Simulation summary

InPS3Se (space group P1) was studied in PET-OMAD-S+D3(BJ) (machine-learned potential), where its G_VRH equals 13.43 GPa, its isotropic Young's modulus in the Voigt–Reuss–Hill (VRH) scheme equals 34.68 GPa, its Voigt-Reuss-Hill Poisson ratio ν_VRH equals 0.292, its longitudinal acoustic velocity (polycrystalline average) equals 3.432 km s⁻¹, its transverse elastic wave velocity in the polycrystal equals 1.861 km s⁻¹ and its Debye temperature (elastic) equals 217.7 K. Within DFT-r2SCAN, InGa3Al4P8 (space group R3m) is found to have a low-frequency dielectric constant of 10.6. RuOsCaO6 (space group P312) (lattice parameters set to SrOsRuO6 values) was studied in DFT (LDA), where its magnetic moment equals 0.00 Bohr magnetons per atom. Within PET-OMat-S (machine-learned potential), Bi2Zn2KRb (space group P-3m1) is found to have a V/N of 36.7 A^3/atom.